Computed values

compound, space group, system, functional, remark, result
Ga3RhLa, No. 107, "neutral gallium-on-rhodium antisite defect, supercell size: 25 atoms, reference: pure elements", r²SCAN, -, ΔEf 0.37 eV
Mo2TaTi2, No. 166, "(0001) slab, film 13.9 angstroms in thickness", HSE, doubtful: it includes the strain energy of another functional's geometry, γ_surf 2.60 J/m^2
ErNa3Cl6, No. 14, -, MS0, -, magnetization M 0.30 Bohr magnetons per atom
alpha-PbO2, -, "zinc at the lead position, 1 of 8 replaced", GGA-PBEsol, -, calculated highest occupied to lowest unoccupied eigenvalue gap 0.000 eV
CoFeTa4, No. 97, "(100) slab, film 6.0 angstroms in thickness", EAM (force field), -, γ_surf 2.53 J/m^2
Al4TaTi, No. 119, -, HISS, -, density of states within about 0.4 eV of the Fermi energy 0.360 states/eV per atom
WLi3O3F3, No. 146, -, PET-MAD-S 1.6 (machine-learned potential), -, polycrystalline shear modulus in the Voigt-Reuss-Hill approximation 38.17 GPa; Hill Young's modulus EH 96.10 GPa; C11 125.2 GPa; C12 41.41 GPa; C13 32.19 GPa; C33 135.7 GPa
CoPd2Ni5, Immm, "(001) surface, 22.5 Å film", BEEF-vdW, -, E_vac − EF 4.88 eV
HgCd2S2Te, No. 119, "zinc at the cadmium position, 1 of 10 replaced", HSE, -, calculated width of the largest electronic gap close to EF 0.985 eV; calculated highest occupied to lowest unoccupied eigenvalue gap 0.985 eV
Ag3Pd, -, "slab model of the (100) surface, ~12 Å slab cut parallel to the {0001} planes of the hexagonal parent structure", HSE, -, calculated VBM–CBM gap 0.00 eV
NiRu4Y5, No. 123, "(110) slab, film 7.1 angstroms in thickness", SevenNet-l3i5 (machine-learned potential), -, γ_surf 1.06 J/m^2
HfNb7Al2C6, P3m1, -, GGA-PBEsol, -, formation energy per atom -0.67 eV/atom